Computed values

Within PBEsol ΔSCF on r²SCAN+rVV10 geometries, a surface Si atom (bonded to 3 O, and to N of the adsorbate; 1.5 Å below the adsorbate-free surface's top heavy atom) beside reacted Zr(NEtMe)4 (split into C9H24N3Zr (on O and Si) and C3H8N (on Si)) on amorphous SiO2 after drying, with 1.4 free OH/nm² and exposed, strained Si centers (at a coverage of 0.69/nm²) (remark: its lab check passed, but had no case like this; one small patch, and a learned potential made the glass; the surface is metastable, as it has a lower form; other products may be lower) is found to have a core-level Si 2p3/2 binding energy (from the vacuum level of the adsorbate-free surface, calibrated to one measured line) of 108.53 eV and a core-level Si 2p3/2 binding-energy shift (relative to the substrate's own line) of -0.04 eV.
Within rev-vdW-DF2//r²SCAN+rVV10, the etch reaction CuCl2(s) + 2 H2(g) → CuH2(g) + 2 HCl(g) of CuCl2(s) (space group C2/m) (remark: only r2SCAN+rVV10 has a lab check's verdict) is found to have an overall reaction energy per atom removed of 3.94 eV.
A C atom (in C5H7O; bonded to 3 H and C; one of 2 alike) of reacted acetylacetone (enol) (split into C5H7O (on Ta) and OH (on Ta)) on clean (100) facet of the cubic polymorph of TaN (distorted structure) (at a coverage of 0.65/nm²) was studied in r²SCAN on r²SCAN+rVV10 geometries (remark: the thin slab distorts; the surface is metastable, as it has a lower form; other products may be lower), where its Bader charge of C (ground state) equals -0.08 e, its Bader charge of C (with the core hole, counting its charge) equals -1.11 e, its adsorbate's gain of Bader electrons with the core hole (which overstates the charge transfer) equals 0.70 and its range of the initial-state C 1s shifts over the like atoms (highest less lowest) equals 0.10 eV.
the reaction Al(C2H5)3Cl* → Al(C2H5)3* + Cl* on Al-terminated θ-CuAl2(001) was studied in r²SCAN+rVV10//rev-vdW-DF2 (remark: the same calculation in rev-vdW-DF2 missed its lab check; the saddle is mainly another motion than the bond's breaking), where its activation barrier from the adsorbed reactant equals 0.36 eV.
gaseous Ir(O)H2 (name: dihydridooxoiridium) was studied in ωB97M-V//ωB97X-D3(BJ), where its change in the cation's energy on relaxing from the neutral's geometry equals -0.76 eV and its change in the anion's energy on relaxing from the neutral's geometry equals -0.19 eV.
Within r²SCAN+rVV10, layered hexagonal phase of Ga0.75Sc0.25N with a lutetium cation fraction of 2.08%, constrained to stay flat (zero stress, one Ga35Sc12LuN48 special quasirandom structure (SQS)) is found to have an effective coordination number of N of 4.1 and a mean bond length of N of 2.022 Å.
wurtzite-structure AlN containing 8.33 at.% lithium and 16.7 at.% hafnium relative to total cations (stress-free, Al36Hf8Li4N48 SQS supercell, one configuration, monodomain) was studied in r²SCAN+rVV10, where its clamped-ion piezoelectric constant e33 equals -0.46 C/m², its internal-strain part of the piezoelectric constant e33 equals 2.84 C/m² and its clamped-ion elastic constant C33 equals 417 GPa.
Within r²SCAN+rVV10//rev-vdW-DF2, SiHBr3* dissociation into SiHBr2* and Br* on the Si-terminated C49-TiSi2(021) surface (a < c < b) (remark: not checked against measurements) is found to have a reaction energy (each species adsorbed separately) of -1.55 eV.